DFT results

formula & space group & system & functional & remark & result \\
\hline
BiSbIn$_2$S$_6$ & No. 6 & - & GGA-PBEsol & - & average high-frequency dielectric constant 10.90; orientationally averaged refractive index in the long-wavelength limit 3.302 \\
CdCu$_2$SiS$_4$ & No. 31 & -0.75% uniaxial strain along [010] & GGA-PBEsol & doubtful & average high-frequency dielectric constant 7.839; orientationally averaged refractive index in the long-wavelength limit 2.800 \\
Rb$_2$Cs$_2$Br$_3$I & No. 65 & - & r2SCAN meta-GGA & - & average high-frequency dielectric constant 2.483; orientationally averaged refractive index in the long-wavelength limit 1.576 \\
SnZnAgNaS$_4$ & No. 82 & - & GGA-PBEsol & doubtful & average high-frequency dielectric constant 6.438; orientationally averaged refractive index in the long-wavelength limit 2.537 \\
PdSrH$_6$ & No. 166 & -1.5% uniaxial strain along [0001] & DFT-LDA & - & average high-frequency dielectric constant 5.675; orientationally averaged refractive index in the long-wavelength limit 2.382; double refraction (n$_e$ − n$_o$) 0.097 \\
CaHOBr & No. 186 & - & HLE16 & - & average high-frequency dielectric constant 2.689; orientationally averaged refractive index in the long-wavelength limit 1.640; double refraction (n$_e$ − n$_o$) 0.005 \\
Cd$_2$Mg$_2$SeS$_3$ & No. 44 & - & GGA-PBEsol & - & average high-frequency dielectric constant 7.769; orientationally averaged refractive index in the long-wavelength limit 2.787 \\
SnCuScS$_3$ & No. 11 & - & GGA-PBEsol & doubtful & average high-frequency dielectric constant 12.79; orientationally averaged refractive index in the long-wavelength limit 3.576 \\
ScAsO$_3$ & No. 160 & on the lattice of YAsO3 & HLE16 & - & average high-frequency dielectric constant 3.667; orientationally averaged refractive index in the long-wavelength limit 1.915; double refraction (n$_e$ − n$_o$) -0.260 \\
VAuBeO$_4$ & No. 82 & - & GGA-PBEsol & doubtful & average high-frequency dielectric constant 6.297; orientationally averaged refractive index in the long-wavelength limit 2.509 \\
Sn$_2$SeS$_3$ & No. 166 & -1.2% biaxial strain in the (0001) plane & GGA-PBEsol & doubtful & average high-frequency dielectric constant 8.111; orientationally averaged refractive index in the long-wavelength limit 2.848 \\
LaLuCu2O2Te2 & P4mm & - & GGA-PBEsol & doubtful & average high-frequency dielectric constant 9.740; orientationally averaged refractive index in the long-wavelength limit 3.121 \\
Hf$_2$SrBa$_3$SeS$_7$ & No. 1 & - & GGA-PBEsol & - & average high-frequency dielectric constant 5.038; orientationally averaged refractive index in the long-wavelength limit 2.244 \\
Na3Ag3Sb2 & R-3m & - & r2SCAN meta-GGA & doubtful & average high-frequency dielectric constant 13.15; orientationally averaged refractive index in the long-wavelength limit 3.626 \\
Li$_2$KPS$_4$ & No. 121 & - & r2SCAN+D4 & - & average high-frequency dielectric constant 3.838; orientationally averaged refractive index in the long-wavelength limit 1.959; double refraction (n$_e$ − n$_o$) 0.003 \\
Y$_4$SeS$_3$Te$_2$ & No. 5 & - & GGA-PBEsol & - & average high-frequency dielectric constant 7.462; orientationally averaged refractive index in the long-wavelength limit 2.732 \\